{"formula": "Ce₃In", "sg": "Pm3̄m", "xc": "DFT (r2SCAN)", "log moment slope with log volume": 1.54, "hydrostatic bulk modulus [GPa]": 36.7}
{"formula": "Gd6CoTe2", "sg": "P-62m", "xc": "r²SCAN+rVV10", "log moment slope with log volume": 0.13, "hydrostatic bulk modulus [GPa]": 58.6}
{"formula": "TiVIr₂", "sg": "Cmcm", "xc": "DFT (r2SCAN)", "log moment slope with log volume": 4.05, "hydrostatic bulk modulus [GPa]": 252}
{"formula": "Sc₃Rh₂", "sg": "P4/mmm", "xc": "DFT (r2SCAN)", "log moment slope with log volume": 0.24, "hydrostatic bulk modulus [GPa]": 105}
{"formula": "YCoSn₂", "sg": "Cmcm", "xc": "DFT (r2SCAN)", "log moment slope with log volume": 4.20, "hydrostatic bulk modulus [GPa]": 84.7}
{"formula": "Ti4NbS8", "sg": "R-3m", "xc": "DFT (r2SCAN)", "log moment slope with log volume": 4.14, "hydrostatic bulk modulus [GPa]": 85.2}
{"formula": "ZrTi₃Ir₄", "sg": "P4/mmm", "xc": "DFT (r2SCAN)", "log moment slope with log volume": 2.27, "hydrostatic bulk modulus [GPa]": 225}
{"formula": "Co₂PdP", "sg": "Cmcm", "xc": "DFT (r2SCAN)", "log moment slope with log volume": 0.83, "hydrostatic bulk modulus [GPa]": 191}